Simulation summary

PBE run on monoclinic YNbO4 [P2/c] finished: mean distance from Nb to its 4 nearest neighbours = 1.922 Å
PBEsol run on Mn2Nb2O7 [C2/m] (remark: not the ground state) finished: mean distance from Nb to its 4 nearest neighbours = 1.874 Å
PBEsol run on monoclinic YScTaNbO8 [P2] finished: mean distance from Nb to its 4 nearest neighbours = 1.906 Å, mean distance from Ta to its 4 nearest neighbours = 1.952 Å
LDA run on LaYNb2O8 [C2] finished: mean distance from Nb to its 4 nearest neighbours = 1.863 Å
PBEsol run on LaYTaNbO8 [C2] finished: mean distance from Nb to its 4 nearest neighbours = 1.888 Å, mean distance from Ta to its 4 nearest neighbours = 1.909 Å